First-principles data

VSi$_{2}$ (space group P6$_{2}$22), oxygen displaced off-center from the silicon lattice site | PBEsol + defect scattering theory (remark: not checked against measurements; only the initial slope, as a whole at.% may add far less) | Tr(Δρ$_{0}$)/(3c) (c → 0) 59.8 μΩ cm per at.%
CuAl (space group C2/m), off-center Cl on Al's site, the 2d Al site, cell with β = 125° | PBEsol + defect scattering theory (remark: not checked against measurements) | Tr(Δρ$_{0}$)/(3c) (c → 0) 19.2 μΩ cm per at.%
ZrSi2 (space group Cmcm), off-center Co on Zr's site | r2SCAN + defect scattering theory (remark: not checked against measurements) | Tr(Δρ$_{0}$)/(3c) (c → 0) 81.9 μΩ cm per at.% | Δρ$_{0}$,a/c in the dilute limit 62.7 μΩ cm per at.% | b-axis residual resistivity per atomic percent in the dilute limit 131 μΩ cm per at.% | residual resistivity increase per at.% of defects along [001], dilute limit 51.8 μΩ cm per at.%
IrAl (space group Pm$\bar{3}$m), aluminum-on-iridium antisite defect | r2SCAN + defect scattering theory (remark: not checked against measurements; spin-orbit coupling would change it) | residual resistivity increase per at.% of defects, dilute limit 9.96 μΩ cm per at.%